Computed values

Crystal  Space group  Functional  Remark  Energy relative to the composition-weighted average of Ba3Y4O9 and Ba3La4O9 in their R3 forms [meV atom⁻¹]
Y3LaBa3O9  No. 146  PBEsol  doubtful: the cell and its end members may not have kept one structure  1.872